[r2SCAN meta-GGA] HfZr2TiO8 in Pm, +3% biaxial strain in the (001) plane: lattice constant a = 6.548 Å, lattice constant b = 4.078 Å, lattice constant c = 9.043 Å, density = 3.692 g/cm³, mean distance to the nearest neighbour = 1.943 Å, shortest distance from O to its first shell of neighbours = 1.806 Å
[HSE06 hybrid DFT] ordered In₀.₇₅Al₀.₂₅As₀.₇₅Sb₀.₂₅ in #25: lattice constant a = 4.316 Å, lattice constant b = 8.659 Å, lattice constant c = 6.078 Å, density = 5.248 g/cm³, mean distance to the nearest neighbour = 2.588 Å, shortest distance from As to its first shell of neighbours = 2.485 Å
[r²SCAN+D3(BJ)] SiTe (silicon monotelluride) in #36, (010) biaxial strain, ε = -1%: lattice constant a = 3.794 Å, lattice constant b = 14.86 Å, lattice constant c = 4.018 Å, density = 4.564 g/cm³, mean distance to the nearest neighbour = 2.440 Å, shortest distance from Si to its first shell of neighbours = 2.355 Å
[r²SCAN+rVV10] WO₂Cl₂ (tungstyl chloride) in #26: lattice constant a = 7.976 Å, lattice constant b = 3.865 Å, lattice constant c = 7.625 Å, density = 4.051 g/cm³, mean distance to the nearest neighbour = 1.973 Å [observed: WO2Cl2 (orthorhombic): density = 4.67 g/cm³ (298 K)]
[DFT (PBEsol)] MnCo5P in P4/mmm: lattice constant a = 3.505 Å, lattice constant c = 5.995 Å, density = 8.582 g/cm³, mean distance to the nearest neighbour = 2.260 Å
[r2SCAN meta-GGA] LaNiAl₄Ge₂ in #166, (0001) biaxial strain, ε = -2%: lattice constant a = 4.040 Å, lattice constant c = 32.12 Å, density = 4.946 g/cm³, mean distance to the nearest neighbour = 2.523 Å, shortest distance from Ge to its first shell of neighbours = 2.534 Å, longest distance from Ge to its first shell of neighbours = 3.051 Å
[r2SCAN meta-GGA] PtAg₃ in #221, at 8 GPa: lattice constant a = 3.984 Å, density = 13.62 g/cm³, mean distance to the nearest neighbour = 2.817 Å, shortest distance from Pt to its first shell of neighbours = 2.817 Å, longest distance from Pt to its first shell of neighbours = 2.817 Å, change in volume = -4.956 %
[DFT (PBEsol)] MgGa₂Ge in #123: lattice constant a = 4.124 Å, lattice constant c = 4.234 Å, density = 5.450 g/cm³, mean distance to the nearest neighbour = 2.916 Å